At the TASK level, the (110) surface plane of wolframite-type scandium tantalate (film thickness 7.3 Å) shows an electron affinity of 2.32 eV.

According to r²SCAN+SOC, MnPdNiGa (space group I-4m2) has a magnetization M of 1.13 μB/atom.

According to mBEEF, FeNi5As (space group P4/mmm) has an electronic density of states near the Fermi level (within about 0.4 eV) of 0.532 states/eV per atom, an electron spin polarization in an energy window around E_F of -36.04 % and a largest local spin magnetic moment μ_spin of 3.325 μB.

According to r2SCAN meta-GGA, the (11-20) surface plane of CoCu2Al3 (space group P3m1) (film thickness 6.8 Å) (remark: doubtful) has an electron spin polarization in an energy window around E_F of -8.43 %.

According to SCAN+rVV10, the (100) surface of Cs2MgBr4 (space group I4/mmm) (13.4 Å film) has an IP of 5.67 eV.

According to HSE06 hybrid DFT, the (100) surface of Hf8Sn (space group I4/mmm) (9.5 Å film) has an electronic density of states near the Fermi level (within about 0.2 eV) of 0.754 states/eV per atom.

At the DFT (PBEsol) level, the (100) surface plane of K2SbBr5 (space group C2) (film thickness 11.8 Å) shows a computed lowest direct band-gap energy E_dir of 2.338 eV.

According to BLYP, a neutral vacant Ni site (VNi) (14-fold site) in IrCoNi2Al4 (space group I4mm) (supercell size: 32 atoms) has an electronic density of states near the Fermi level (within about 0.4 eV) of 0.499 states/eV per atom, an electron spin polarization in an energy window around E_F of -0.74 %, a total spin moment m_s of the cell of 0.406 μB and a largest local spin magnetic moment μ_spin of 0.267 μB.

At the HSE06 hybrid DFT level, the (11-20) surface of Ag3Cu (space group P-6m2) (5.6 Å film) (remark: doubtful: it includes the strain energy of another functional's geometry) shows a γ_surf of 0.96 J/m^2.

According to DFT (PBEsol), neutral interstitial Cu (Cu_{i}) in CsNbP2O8 (space group C2/m) (supercell size: 36 atoms) (remark: doubtful) has a total spin moment m_s of the cell of 1 μB.

At the WC level, neutral Pd on the As site (PdAs) in Pd2CuAs (space group Fm-3m) (supercell size: 32 atoms) shows an electronic density of states near the Fermi level (within about 0.4 eV) of 0.510 states/eV per atom.

According to DFT (PBEsol), Sc6As2Te3Se (space group C2/m) has an electronic density of states near the Fermi level (within about 0.4 eV) of 0.488 states/eV per atom.